UIrZn (P-62m) (element: H) was studied in DFT (r2SCAN), where its mean binding energy of H in the voids equals 0.09 eV per atom, its swelling on filling with H equals 3.9 %, its H atoms taken up per formula unit equals 0.67, its energy above rivals once filled with H equals 28 meV per atom and its volume that each H atom adds equals 3.3 Å³. Within DFT (r2SCAN), Heusler Cu2TiIn (Fm-3m) (element: H) is found to have a mean binding energy of H in the voids of -0.21 eV per atom, a swelling on filling with H of 30.1 %, a H atoms taken up per formula unit of 4, an energy above rivals once filled with H of 246 meV per atom and a volume that each H atom adds of 4.5 Å³. Within DFT (r2SCAN), Er2Rh3Ga (R-3m) (element: H) (remark: 4f levels left out) is found to have a mean binding energy of H in the voids of 0.27 eV per atom, a swelling on filling with H of 7.0 %, a H atoms taken up per formula unit of 2, an energy above rivals once filled with H of 53 meV per atom and a volume that each H atom adds of 3.7 Å³. CaNi4B (P6/mmm) (element: H) was studied in DFT (r2SCAN), where its mean binding energy of H in the voids equals 0.50 eV per atom, its swelling on filling with H equals 1.8 %, its H atoms taken up per formula unit equals 0.5, its energy above rivals once filled with H equals 14 meV per atom and its size of the change of volume for each H atom added equals 2.7 Å³. Er2Rh3Ge (R-3m) (element: H) was studied in DFT (r2SCAN) (remark: 4f levels left out), where its mean binding energy of H in the voids equals 0.19 eV per atom, its swelling on filling with H equals 7.1 %, its H atoms taken up per formula unit equals 2, its energy above rivals once filled with H equals 77 meV per atom and its volume that each H atom adds equals 3.7 Å³. Within DFT (r2SCAN), Gd2CdGe2 (P4/mbm) (element: H) is found to have a mean binding energy of H in the voids of 0.04 eV per atom, a swelling on filling with H of 7.7 %, a H atoms taken up per formula unit of 2, an energy above rivals once filled with H of 68 meV per atom and a size of the change of volume for each H atom added of 4.4 Å³. Within DFT (r2SCAN), NpNi4Cd (F-43m) is found to have a mean binding energy of H in the voids of 0.11 eV per atom, a swelling on filling with H of 6.0 %, a H atoms taken up per formula unit of 1, an energy above rivals once filled with H of 38 meV per atom and a mean binding energy of the H that fills it of 0.11 eV. Gd2MgPb2 (P4/mbm) (element: H) was studied in DFT (r2SCAN), where its mean binding energy of H in the voids equals 0.36 eV per atom, its swelling on filling with H equals 0.3 %, its H atoms taken up per formula unit equals 1, its energy above rivals once filled with H equals 26 meV per atom and its size of the change of volume for each H atom added equals 0.4 Å³.